Computed values

When Ta3Ga2 (P4/mbm) is calculated with r2SCAN+rVV10, the flat-surface solar absorptance is 46 %, the plasmonic quality factor −ε1/ε2 at 633 nm is 0.00, the optical reflectivity at a wavelength of 633 nm is 50 %, the luminous transmittance in daylight (10 nm film) is 26 % and the reflectance contrast between polarisations at 633 nm is 3 points.
When cubic Cu4GaZn3 (Im-3m) is calculated with DFT (r2SCAN), the flat-surface solar absorptance is 23 %, the plasmonic quality factor −ε1/ε2 at 800 nm is 5.96, the optical reflectivity at a wavelength of 800 nm is 93 %, the luminous transmittance in daylight (10 nm film) is 28 %, the reflectance contrast between polarisations at 800 nm is 0 points and the Ep,mid/Ep,max of the three principal plasma energies is 1.